First-principles data

| compound | system | theory | remark | result |
|---|---|---|---|---|
| Ge at the Σ5 (001) twist GB in fcc Cu | on the Cu site under the strongest compression, 1 solute/0.64 nm² | r²SCAN | this method missed its lab check | segregation energy relative to a substitutional site in bulk Cu (negative = favorable segregation) 0.04 eV |
| La segregant at the N-terminated Cu(111)/TiN(111) coincidence interface | areal solute density 1/0.66 nm⁻², commensurate 4:3 surface cells, θ = 30°, ε(TiN) = -2.4%, -2.4% | r²SCAN | not checked against measurements; an idealized interface, with no sites tried inside the TiN; may depend strongly on the coverage; the two sides sheared, so it depends on the coverage | impurity segregation energy from substitutional solution in bulk copper, energetically most favourable site (negative if bound) -1.94 eV |